First-principles data

Formula & Space group & Method & Volumetric mass density [g/cm3] & Energy relative to the most stable decomposition products [meV/atom] & Cohesive energy [eV/atom] \\
\hline
triclinic VO$_2$(ClO$_2$) & P1 & r²SCAN+rVV10 & 3.17 & 169 & 4.28 \\